KMo₂O₂Cl₇ (space group C2/c) was studied in r2SCAN+U+rVV10, where its mean electron effective mass equals 14.00 m_e.

Within r2SCAN+rVV10, MgTe (space group Pmmn) is found to have a mean electron effective mass of 0.24 m_e.

Within r2SCAN meta-GGA, K₂Mg₂Be₃F₁₂ (space group P2₁3) is found to have a mean electron effective mass of 0.60 m_e.

C9H12O3 (space group P-1) was studied in r2SCAN+rVV10, where its mean electron effective mass equals 3.90 m_e.

Hg2CdTe3 (space group Cc) was studied in HSE06 + spin-orbit coupling, where its mean electron effective mass equals 0.03 m_e.

Within r2SCAN+rVV10, K₃Ca₂US₆ (space group C2/m) is found to have a mean electron effective mass of 8.10 m_e.

Within r2SCAN meta-GGA, YTa₃O₉ (space group P2₁/m) is found to have a mean electron effective mass of 1.10 m_e.

CsPbAs (space group R3m) was studied in r2SCAN+rVV10, where its mean electron effective mass equals 0.40 m_e.

Within r2SCAN+U, Ca₂CrRuO₆ (space group P2₁/c) is found to have a mean electron effective mass of 1.50 m_e.

Within r2SCAN meta-GGA, Sr-åkermanite (Sr₂MgSi₂O₇) (space group P4̄2₁m) is found to have a mean electron effective mass of 0.47 m_e.

CsGaO₂ (space group Pbca) was studied in r2SCAN meta-GGA, where its mean electron effective mass equals 0.36 m_e.

YCuSe₂ (space group P4̄2₁m) was studied in r2SCAN meta-GGA, where its mean electron effective mass equals 0.38 m_e.

Within r2SCAN+rVV10, C₁₈H₄₈GeSi₄ (space group R3) is found to have a mean electron effective mass of 1.00 m_e.

CrSnVO₆ (space group P4₂nm) was studied in r2SCAN+U, where its mean electron effective mass equals 2.90 m_e.

Within r2SCAN+rVV10, C4H8N2O3 (space group P21) is found to have a mean electron effective mass of 3.10 m_e.

Tl₂CdBr₂Cl₂ (space group Ama2) was studied in r2SCAN+rVV10, where its mean electron effective mass equals 1.10 m_e.

Within r2SCAN+rVV10, Rb2PtI4 (space group I4/mmm) is found to have a mean electron effective mass of 0.66 m_e.

Y₃ONS₂ (space group C2/m) was studied in r2SCAN meta-GGA, where its mean electron effective mass equals 1.10 m_e.

C₃₀H₂₄Mo₄N₆Ni₂O₁₄ (space group P1̄) was studied in r2SCAN+rVV10, where its mean electron effective mass equals 5.60 m_e.

Within r2SCAN meta-GGA, CsLa(SeO₄)₂ (space group P3̄) is found to have a mean electron effective mass of 0.78 m_e.

Within r2SCAN meta-GGA, LiAlSi₂O₆ (space group C2/c) is found to have a mean electron effective mass of 0.48 m_e.

Cs₃TiCl₆ (space group C2/c) was studied in r2SCAN+U+rVV10, where its mean electron effective mass equals 21.00 m_e.

Within r2SCAN+rVV10, Ba₅In₂P₆ (space group Pbam) is found to have a mean electron effective mass of 0.44 m_e.

Tl₂U₃TaO₁₂ (space group P1̄) was studied in r2SCAN+U, where its mean electron effective mass equals 36.00 m_e.

Sc₆PuO₁₂ (space group R3̄) was studied in r2SCAN meta-GGA, where its mean electron effective mass equals 37.00 m_e.

Ag₂MnSnTe₄ (space group I4̄2m) was studied in r2SCAN+rVV10, where its mean electron effective mass equals 0.16 m_e.

C₈H₁₀F₂N₆O₃ (space group P1̄) was studied in r2SCAN+rVV10, where its mean electron effective mass equals 2.70 m_e.

RbYMnTe₃ (space group Cmcm) was studied in r2SCAN+rVV10, where its mean electron effective mass equals 2.00 m_e.

Li₂CeCu₂S₄ (space group C2/m) was studied in r2SCAN meta-GGA, where its mean electron effective mass equals 24.00 m_e.

In2CrBr8 (space group C2/m) was studied in r2SCAN+U+rVV10, where its mean electron effective mass equals 9.60 m_e.

Within r2SCAN meta-GGA, BaSrCaWO₆ (space group Cm) is found to have a mean electron effective mass of 1.10 m_e.

Within r2SCAN meta-GGA, ordered Cs₀.₈Rb₀.₂F (space group I4/m) is found to have a mean electron effective mass of 0.44 m_e.